Computed values

Calculations on the etch step (*Ge)(*GeH)(*Si)Si(OH) + HF(g) + HF(g) → (*Ge)(*Si)SiF(OH) + *GeH2 + HF(g) (HF breaking the Si-Ge dimer bond, with a second HF as the proton's relay) on Si0.5Ge0.5(100), with OH on each dimer's Si and H on its Ge, on alternate sides of the row (at the Si that starts bonded to O at 1.66, Si at 2.36, Ge at 2.40 and Ge at 2.46 Å, whose 2.46 Å bond breaks, 1.22 nm² cell) with transition-state theory on r²SCAN+rVV10 (remark: this method missed its lab check on barriers; one random arrangement of the alloy) yield a common logarithm of the rate coefficient in s⁻¹ for crossing the barrier from the adsorbed state at 25 °C of -7.5, a common logarithm of the rate coefficient in s⁻¹ for crossing the barrier from the adsorbed state at 250 °C of 1.0 and a common logarithm of the rate coefficient in s⁻¹ for crossing the barrier from the adsorbed state at 600 °C of 5.6.